Computed values

cubic NiCuP (F-43m), Zn at the Ni position (ZnNi), 1-in-8 replacement | DFT (r2SCAN) | mean density of states in a window of roughly ±0.4 eV centred on E$_F$ 0.546 states/eV per atom